Computed values

The complex formed by Al-site B and N-site C in 2H-AlN (charge +2, spin 1/2, about Cs symmetry, nucleus: Al with 3 N at 1.85 to 1.89 Å and 1 C at 2.33 Å, 2.33 Å from the atom with the most spin, mean of 2 alike) was studied in HSE06, where its ²⁷Al nuclear quadrupole coupling constant (NQCC) equals 15.8 MHz, its asymmetry parameter η equals 0.29, its net spin within the atom's Voronoi cell equals 0.045 electrons, its s-projected spin magnetization within the atom's PAW sphere equals 0.002 electrons, its p-orbital spin population in the atom's PAW sphere equals 0.014 electrons and its integrated d spin density inside the atomic PAW sphere equals 0.006 electrons.
Within HSE06, Hf on Al's site next to a vacancy of Al in θ-Al2O3 (C2/m) (charge -1, spin 1/2, on the Al site with 4 O at a mean 1.77 Å and the Al site with 6 O at a mean 1.93 Å, about Cs symmetry, nucleus: Al with 6 O at 1.84 to 2.05 Å, 1.89 Å from the atom with the most spin, mean of 2 alike) is found to have a ²⁷Al nuclear quadrupole coupling constant (NQCC) of 3.65 MHz, an asymmetry parameter η of 0.36, a net spin within the atom's Voronoi cell of -0.005 electrons, a s-projected spin magnetization within the atom's PAW sphere of -0.003 electrons, a p-orbital spin population in the atom's PAW sphere of -0.005 electrons and an integrated d spin density inside the atomic PAW sphere of -0.001 electrons.